Calculated properties

A Mo substitutional on Pd (site 1 of 2) in PtPd₄Se₈ (R3̄m, rhombohedral) (Mo doping level: 6.25%) was studied in DFT-PBEsol, where its density of states within about 0.4 eV of the Fermi level equals 0.462 states/eV per atom. Within DFT-r2SCAN, a Se substitutional on Te (site 2 of 2) in Sn₂AsTe (P3̄m1, trigonal) (on 1 of 9 sublattice sites) is found to have a substitution energy of -0.29 eV. Within SG4, a Sc substitutional on Ti (3-fold site) in Hf₂Ti₃Al₂C₃ (R3̄m, rhombohedral) (on 1 of 12 sublattice sites) is found to have a density of states within about 0.4 eV of the Fermi level of 0.355 states/eV per atom. A (112̄0)-oriented surface of BaGeAs (P6̄m2, hexagonal) (film thickness 18.3 Å) was studied in DFT-PBEsol, where its work function equals 3.26 eV. Within DFT-PBEsol, BaVRuO₆ (P312, trigonal) (remark: not the ground state) is found to have a bulk modulus of 100 GPa. Within DFT-PBEsol, a (1 0 0)-oriented surface of YScAs (P4/nmm, tetragonal) (film thickness 10.2 Å) is found to have a density of states within about 0.2 eV of the Fermi level of 1.050 states/eV per atom. Within SOGGA11, a neutral O interstitial in TiMo3Se7Te (P1) (24-atom cell, from the pure elements) (remark: doubtful: it includes the strain energy of another functional's geometry) is found to have a formation energy of -0.14 eV. Ca substituting for Sr in CrB-type SrGe (Cmcm) (1 in 16) was studied in DFT-PBEsol, where its density of states within about 0.4 eV of the Fermi level equals 0.418 states/eV per atom. A (112̄0)-oriented surface of BaPdSbO₆ (P312, trigonal) (film thickness 10.5 Å) was studied in DFT-HSE06, where its ionization energy equals 7.39 eV. Ti4C2AsSe (P-6m2) was studied in optB88-vdW, where its density of states within about 0.4 eV of the Fermi level equals 0.489 states/eV per atom. Within DFT (LDA), a (112̄0)-oriented surface of BaIrGa₂ (R3̄m, rhombohedral) (film thickness 12.8 Å) (remark: doubtful: it includes the strain energy of another functional's geometry) is found to have a surface energy of 1.26 J/m². Within DFT (LDA), Ba₃Al₄ (Immm, orthorhombic) is found to have a density of states within about 0.2 eV of the Fermi level of 1.050 states/eV per atom. Within r2SCAN+rVV10, a Cl substitutional on Te (site 5 of 5) in ordered ZnSe₀.₃₇₅Te₀.₆₂₅ (P3m1, trigonal) (on 1 of 15 sublattice sites) (remark: doubtful) is found to have a computed widest gap near the Fermi level of 0.649 eV. Within DFT-PBEsol, Hf substituting for Y in Y2Pd6P3 (P31m) (1 in 6) is found to have a density of states within about 0.4 eV of the Fermi level of 0.434 states/eV per atom. Within HSE06+D3, boron monoselenide (Fmm2, orthorhombic) is found to have a computed band gap of 2.86 eV. A neutral vacant Sc site (site 4 of 4) in ordered Sc₀.₆₂₅In₀.₂₅Al₀.₁₂₅N (C222, orthorhombic) (48-site supercell) was studied in DFT-r2SCAN, where its mean outward shift of the defect site's first shell of neighbours equals 0.128 Å and its largest shift of a host atom equals 0.150 Å. A Cu substitutional on Ag in chalcopyrite silver gallium diselenide (on 1 of 10 sublattice sites) was studied in r2SCAN+SOC (remark: doubtful: it includes the strain energy of another functional's geometry), where its substitution energy equals 0.01 eV. Cs₂CaZn₂Se₂S₂ (C2/m, monoclinic) was studied in DFT-r2SCAN, where its formation energy equals -1.44 eV per atom. Within WC, a (1 0 0)-oriented surface of Ag₅Cu₃ (I4mm, tetragonal) (film thickness 5.9 Å) (remark: doubtful) is found to have a density of states within about 0.2 eV of the Fermi level of 0.341 states/eV per atom. A neutral Al interstitial in BaAgAlH6 (F-43m) (36-atom cell) was studied in DFT-PBEsol, where its density of states within about 0.4 eV of the Fermi level equals 0.070 states/eV per atom. Within r2SCAN+rVV10, YCoSi (P4/nmm, tetragonal) is found to have a formation energy of -0.73 eV per atom. Within DFT-r2SCAN, a neutral P-on-Mn antisite defect in BaMnRhP₂ (I4̄m2, tetragonal) (25-site supercell) is found to have a density of states within about 0.4 eV of the Fermi level of 0.523 states/eV per atom. A P substitutional on O (site 4 of 11) in Bi₄Ta₂O₁₁ (P1̄, triclinic) (on 1 of 22 sublattice sites) was studied in r2SCAN+D3(BJ), where its substitution energy equals 5.64 eV. Within DFT-PBEsol, a vanadium substitutional on Al in beta-nickel monoaluminide (on 1 of 16 sublattice sites) is found to have a density of states within about 0.4 eV of the Fermi level of 0.544 states/eV per atom, a spin polarisation near the Fermi level of 0.66 %, a net spin moment of the cell of 0.697 μB and a largest spin moment on one atom of 0.334 μB. Within DFT-r2SCAN, a Hf substitutional on Ti (site 3 of 3) in Ti₅CrN₆ (C2/m, monoclinic) (on 1 of 15 sublattice sites) (remark: not the ground state; doubtful: it includes the strain energy of another functional's geometry) is found to have a substitution energy of 0.05 eV. A (112̄0)-oriented surface of Pt₂SnBi (P6̄m2, hexagonal) (film thickness 4.2 Å) was studied in DFT-HSE06 (remark: doubtful), where its work function equals 4.16 eV. A Fe substitutional on Al in gamma titanium monoaluminide (Fe doping level: 25%) was studied in DFT-r2SCAN (remark: doubtful: the cells may be in different spin or electronic states, so their differences needn't come from the stated change), where its lattice constant a equals 2.821 Å, its lattice constant c equals 3.951 Å, its mean distance from the doped site to its 12 nearest neighbours equals 2.812 Å and its change in volume per atom equals -2.078 %. A neutral vacant Fe site in MnFeSi₂ (P4/mmm, tetragonal) (32-atom simulation cell, with respect to the elemental phases) was studied in DFT-r2SCAN (remark: doubtful: the cells may be in different spin or electronic states, so their differences needn't come from the stated change), where its formation energy equals 1.09 eV. Within DFT-PBEsol, a (001) slab of Mg₂Sc₂Zr (approximately 11 Å thick, indexed in the ordered unit cell, with Li on the outermost Mg sites) is found to have a mean distance to the nearest neighbour of 3.154 Å, a height between the outermost atoms of 8.998 Å and a distance from a replaced site to the nearest atom of the rest of the film of 3.288 Å. Within optB88-vdW, a Si substitutional on C in Ti₂GaC MAX phase (P6₃/mmc, hexagonal) (Si doping level: 12.5%) is found to have a density of states within about 0.4 eV of the Fermi level of 0.450 states/eV per atom. Within SevenNet-l3i5 (machine-learned potential), Co₆Mg₃Al₂Si (Immm, orthorhombic) is found to have a shear modulus (Hill average) of 62.24 GPa, a Young's modulus (Hill average) of 164.0 GPa, a highest zone-centre vibration of the computed cell of 343.3 cm⁻¹, an energy of mixing from Co2MgSi and Co2MgAl in the Fm-3m structure of -21.06 meV/atom, a Poisson's ratio (Hill average) of 0.318 and a longitudinal speed of sound in a polycrystal of 6.338 km/s. Within MACE-MPA-0 (machine-learned potential), GaSiO₃ (P3̄1m, trigonal) is found to have a formation energy of -2.18 eV per atom.